Calculated properties

[a mean-field microkinetic model on optB88-vdW//rev-vdW-DF2 (worse than guessing on published processes)] thermal Rh ALD on Rh(211) with (ethylcyclopentadienyl)(1,5-cyclooctadiene)rhodium(I) as the precursor and H2 as the co-reactant, doses: 10 Pa for 2 s then 100 Pa for 10 s, with 5 s purges, cod: 1,5-cyclooctadiene (remark: this model missed its lab check; every site acts as a step edge in the model; the precursor already loosens a ligand as it lands; the model has no sink for the precursor's carbon, so any that stays limits growth; no growth of Rh; that may be false, as this functional puts deposition too far uphill): net Rh growth per cycle (100 °C) = 0.0067 atoms/nm², net Rh growth per cycle (200 °C) = 0.00 atoms/nm²
[DFT-r2SCAN] amorphous In-Ga-Zn oxide (In:Ga:Zn = 5:1:6), O atom (bonded to 1 In, 1 Ga and 1 Zn; 2.98 Å from the defect) at an O vacancy (charge +2; the missing O was bonded to 2 In and 2 Zn; nearest metals Zn at 2.2 Å, In at 2.2 Å, Zn at 2.6 Å, In at 2.6 Å and Ga at 3.3 Å) (remark: not checked against measurements; a learned potential made the glass; without the cell's charged background, about 0.2 eV higher per unit of positive charge; with the core hole its sign may differ): initial-state O 1s binding-energy shift (relative to its element's mean in the defect-free film) = 0.41 eV, initial-state O 1s binding-energy shift (relative to the same atom without the defect) = 0.14 eV